Calculated properties

| crystal | symmetry | case | theory | remark | result |
|---|---|---|---|---|---|
| tetragonal YPd5Te (yttrium palladium telluride) | P4/mmm | neutral Y-site vacancy, pure-element reservoirs, 28-atom supercell | OFR2 | doubtful: it includes the strain energy of another functional's geometry | energy of formation 4.76 eV |
| orthorhombic manganese sulfide (MnS) | Cmc21 | substitutional Sb impurity at the S site, 1 out of 16 | DFT (LDA) | doubtful: it includes the strain energy of another functional's geometry | ΔE_sub 2.70 eV |
| tetragonal KLaNb2O6 (potassium lanthanum niobium oxide) | I-42m | - | MACE-MPA-0 (machine-learned potential) | - | minimum optical phonon frequency ω_min at the Γ point (imaginary modes negative) -61.72 cm⁻¹ |
| monoclinic Lu4S5O3 | Cm | - | SCAN+rVV10 | - | reciprocal of the direction-averaged inverse hole effective mass 1.095 m_e |